optB88-vdW//rev-vdW-DF2 run on reaction Ir(MeCp)(chd)* → Ir(cyclo[C(CH2)CHCHCHCH])(chd)* + H* on Ir(211) precovered with 1.6 (MeCp) per nm², 1.82 nm² cell, chd: 1,3-cyclohexadiene (remark: the same calculation in rev-vdW-DF2 missed its lab check on clean surfaces' barriers) finished: apparent activation energy relative to the gas-phase reactant = -2.15 eV, coverage-induced shift of the transition-state energy from its clean-surface value, both relative to the gas phase = 1.06 eV
rev-vdW-DF2 run on CH3CH2OH* → CH2CH2OH* + H* on Rh(111) already carrying 3.0 × 10¹⁴ PF3/cm², 1.01 nm² cell (remark: this method missed its lab check on clean surfaces' barriers; any barrier to entering the layer is left out) finished: apparent activation energy relative to the gas-phase reactant = -0.24 eV
r2SCAN+rVV10//rev-vdW-DF2 run on decomposition of surface-bound (CH3)3CNH2 to surface-bound (CH3)3CNH and H on Mo(110) with 10.7 coadsorbed O atoms per nm², 1.12 nm² cell (remark: the same calculation in rev-vdW-DF2 missed its lab check on clean surfaces' barriers; the layer has a lower arrangement that the search missed; the barrier may be too high, as the path starts above the reactants' lowest state; the layer rearranges into a higher form than its reference, and a lower one may exist; any barrier to entering the layer is left out) finished: apparent activation energy relative to the gas-phase reactant = -0.16 eV
optB88-vdW//rev-vdW-DF2 run on BH3* → BH2* + H*, Ru(0001), 3.1 Me-amd nm⁻² precoverage, 1.59 nm² cell, Me-amd: N,N'-dimethylacetamidinate (remark: the same calculation in rev-vdW-DF2 missed its lab check on clean surfaces' barriers; any barrier to entering the layer is left out) finished: apparent activation energy relative to the gas-phase reactant = -2.24 eV
optB88-vdW//rev-vdW-DF2 run on reaction Mo(C6H6)2* → Mo(C6H6)* + C6H6* on Si-terminated tetragonal MoSi2(112) precovered with 1.2 C6H6 per nm², 1.65 nm² cell (remark: the same calculation in rev-vdW-DF2 missed its lab check on clean surfaces' barriers; the path may rise further; any barrier to entering the layer is left out; only an estimate, as no saddle converged) finished: apparent activation energy relative to the gas-phase reactant = -1.16 eV